With r2SCAN meta-GGA, we obtain for Cr3Si on 6H-SiC(000-1) an interface energy of 2.72 J/m².

With r2SCAN meta-GGA, we obtain for 4H-SiC(000-1) with a TiIr3 overlayer an interface energy of 1.09 J/m².

With r2SCAN meta-GGA, we obtain for La5Si3 on SiGe(001) an interface energy of -0.19 J/m².

With r2SCAN meta-GGA, we obtain for CdSe(000-1) with a Hf5Ge3 overlayer an interface energy of -0.33 J/m².

With r2SCAN meta-GGA, we obtain for GaN(0001) with a PtSb overlayer an interface energy of 1.36 J/m².

With r2SCAN meta-GGA, we obtain for 4H-SiC(0001) with a HfGa2 overlayer an interface energy of 1.92 J/m².

With r2SCAN meta-GGA, we obtain for In2AsP(110) with a Hf3Si2 overlayer an interface energy of 0.52 J/m².

Calculations on Si(001) with a C49-TiSi2 overlayer, with segregated La with r2SCAN meta-GGA yield an interface energy of 1.19 J/m².

Calculations on VPt2 on c-BN(110) with r2SCAN meta-GGA yield an interface energy of 3.72 J/m².

Calculations on AlGaN2(0001) with a TiSe overlayer with r2SCAN meta-GGA yield an interface energy of 0.45 J/m².

Calculations on β-Ga2O3(001) with a RhTe overlayer with r2SCAN meta-GGA yield an interface energy of 1.65 J/m².

With r2SCAN meta-GGA, we obtain for AlGaN2(000-1) with a NiSb overlayer an interface energy of 2.01 J/m².